Calculations on SrV2O6 in C2/m with MS0 yield a hole mass (harmonic mean over directions) of 1.640 m_e.
Calculations on lithium at the aluminum position (Li_Al) in chalcopyrite AlAgSe₂ (sublattice concentration 1/8) with HSE06 (remark: doubtful: it includes the strain energy of another functional's geometry) yield a substitution energy of 2.64 eV.
With BEEF-vdW, we obtain for a neutral cobalt monovacancy (V_Co) (site 1 of 2) in tetragonal Co₈MoW₂Nb in P4̄m2 (periodic cell with 24 atoms) a density of states within about 0.4 eV of the Fermi level of 1.555 states/eV per atom, a spin polarisation near the Fermi level of -18.89 %, a net spin moment of the cell of 16.36 μB and a largest spin moment on one atom of 1.283 μB.
Calculations on tetragonal BeMgPo₂ in P4̄m2 with r²SCAN (remark: doubtful: the cell and its end members may not have kept one structure) yield an energy of mixing from BePo and MgPo in the F-43m structure of 59.38 meV/atom.
With SevenNet-l3i5 (machine-learned potential), we obtain for a neutral rhodium monovacancy (V_Rh) (site 5 of 5) in tetragonal AlCuRh₁₄ in P4/mmm (32-atom supercell, referenced to the pure elements) a formation energy of 1.15 eV.
With PBEsol, we obtain for a neutral iodine monovacancy (V_I) (site 2 of 4) in a sheet of TiZrI₄ (periodic cell with 36 atoms) a net spin moment of the cell of 1 μB and a largest spin moment on one atom of 0.312 μB.
Calculations on the (110) surface plane of monoclinic Rh₂CrTe₄ in C2/m (d_slab = 11.3 Å) with PBEsol yield a density of states within about 0.2 eV of the Fermi level of 0.612 states/eV per atom, a spin polarisation near the Fermi level of 8.72 % and a largest spin moment on one atom of 2.899 μB.
Calculations on a (001) film of MgZr (about 10 Å thick ({100} on the underlying cubic axes), with Ag for the outermost Mg) with PBEsol yield a work function of 3.75 eV.
Calculations on a (010) film of PdZn5 (about 12 Å thick) with r²SCAN yield a work function of 4.51 eV.
Calculations on the (112̄0) surface plane of rhombohedral Sn₄GeTe₅ in R3̄m (d_slab = 8.8 Å) with HSE06 (remark: doubtful) yield a calculated smallest direct gap of 0.913 eV.
With HISS, we obtain for a thin film exposing the (101̄0) face of GaMo₂C (thickness ≈ 8 Å) a work function of 4.21 eV.
With PBEsol, we obtain for gadolinium at the barium position (Gd_Ba) (10-fold site) in monoclinic IrBaO₃ in C2/c (sublattice concentration 1/6) a density of states within about 0.4 eV of the Fermi level of 0.571 states/eV per atom, a spin polarisation near the Fermi level of -0.59 %, a net spin moment of the cell of 7.106 μB and a largest spin moment on one atom of 6.857 μB.